formula	symmetry	case	theory	remark	result
zinc-blende InP	-	carbon incorporated on the indium sublattice (C_In), charge -1, C relaxed off the site	DFT-r2SCAN	rough, as its electronic state depends on the k-points	distance from C to P (the 3 nearest P among the neighbors of C and of its starting site) 1.83 Å; stretching force constant between C and P (the 3 nearest P among the neighbors of C and of its starting site) 10.3 eV/Å²; distance from C to P (the 4th nearest P among the neighbors of C and of its starting site) 3.29 Å; stretching force constant between C and P (the 4th nearest P among the neighbors of C and of its starting site) 0.5 eV/Å²
zinc-blende GaP	F-43m, no. 216	carbon interstitial defect (C_i), charge +1, 1 unpaired electron	DFT-r2SCAN	-	distance from C to P (the 2 nearest P) 1.77 Å; stretching force constant between C and P (the 2 nearest P) 15.5 eV/Å²; distance from C to Ga (the nearest Ga) 1.91 Å; stretching force constant between C and Ga (the nearest Ga) 15.8 eV/Å²